First-principles data

We ran the study of a defect (r2SCAN+rVV10, against HSE06's band edges) on N on the O site in dehydroxylated pyrophyllite (Al2Si4O11) and found that its defect's formation energy in mid-gap, under the growth that favours it is 1.73 eV.